Computed values

When In2ZnGeN4 [Pmn21] (temperature: 900, bands: hse06, carriers: electrons, doping: 19) is calculated with strained cells' levels (r2SCAN, without spin-orbit coupling), the electron DP constant is 4.4 eV.
When Ni6MgSc12 [Im-3] is calculated with DFT (r2SCAN) (remark: the magnetic order is undecided), the site magnetic moment (max.) is 0.06 Bohr magnetons, the volume magnetization μ_0M is 0.08 T, the Fermi-level spin polarization magnitude is 23 % and the magnetic energy difference ΔE = E_other − E_FM (lowest-energy other order) is 2 meV per magnetic atom.